Computed values

CH3CHO adsorbed on Ir(100) by rev-vdW-DF2 (remark: some starts fell apart, so it may be short-lived) → nearest-neighbour C_ads–Ir_surf distance 2.14 Å, nearest-neighbour O_ads–Ir_surf distance 1.98 Å, length of the longest C-H bond within the adsorbed species 1.11 Å, d(C–C) in the adsorbate 1.51 Å, d(C–O) in the adsorbate 1.38 Å